Computed values

crystal & case & functional & remark & result \\
\hline
vacuum-separated Hf$_{0.5}$Zr$_{0.5}$O$_{2}$ (101) slab containing 8 cation planes and constructed from the non-centrosymmetric orthorhombic structure (space group Pca2_1) & c-axis polarization, Hf and Zr occupying alternate planes, 1×2 lateral cell, adsorbed F⁻ on the positive face and F on O sites on the negative face, each at a coverage of 1 per 74 Å² & one-shot HSE06 on r2SCAN+rVV10 orbitals and geometries & not checked against measurements; includes the effect of the field from its faces' net charge & excess energy per surface area (mean of both faces, relative to the crystal and free HF and H2O at 0 K) 1.306 J/m²; energy relative to the bulk monoclinic (P21/c) phase and free HF and H2O at 0 K 441.3 meV per cation; energy change from the bare film (per pair of charges put on the faces, taking up HF and giving off H2O, negative if favorable) -4.563 eV \\
isolated slab with 6 metal-atom layers built from bulk P42/nmc HfO$_{2}$ in the (001) orientation & each surface loses 1 O per 25 Å² cell and gains 2 Cl per O lost, hkl referred to a 3.6 × 3.6 × 5.2 Å cell & PBEsol on r2SCAN+rVV10 geometries & not checked against measurements; the film left that phase as it relaxed, and what it became depends on the search & excess energy per surface area (mean of both faces, relative to the crystal and free HCl and H2O at 0 K) 0.661 J/m²; energy relative to the bulk monoclinic (P21/c) phase and free HCl and H2O at 0 K 309.7 meV per cation; energy change from the bare film (per O replaced by 2 Cl, taking up HCl and giving off H2O, negative if favorable) -1.242 eV; magnitude of the difference between its faces' vacuum levels 0.99 eV \\
vacuum-separated ZrO$_{2}$ (111) slab containing 5 cation planes and constructed from the nonpolar orthorhombic structure (space group Pbcn) & indexing cell: 5.0 × 5.6 × 5.2 Å, in-plane lattice: relaxed, reference area: as cut, surfaces: bare & r2SCAN+rVV10 & not checked against measurements; the Pbcn crystal isn't quite a minimum; the film left that phase as it relaxed, and what it became depends on the search & excess energy per surface area (mean of both faces, relative to the crystal) 0.830 J/m²; energy relative to the bulk monoclinic (P21/c) phase 392.1 meV per cation; magnitude of the difference between its faces' vacuum levels 0.00 eV \\
freestanding ZnO thin film with (0001) orientation and 7 cation layers derived from the wurtzite structure (P63mc) & uncovered surfaces & r2SCAN+rVV10 & not checked against measurements; unsure, as the film's gap is nearly or fully closed in r2SCAN+rVV10; includes the effect of the field from its faces' net charge & excess energy per surface area (mean of both faces, relative to the crystal) 2.076 J/m²; energy relative to the bulk wurtzite (P63mc) phase 334.7 meV per cation \\